The neutral point defect Vac_Sn in A15 Zr3Sn (32-atom simulation cell) was studied in PBEsol, where its density of states N(E) averaged over approximately E_F ± 0.4 eV equals 1.280 states/eV per atom.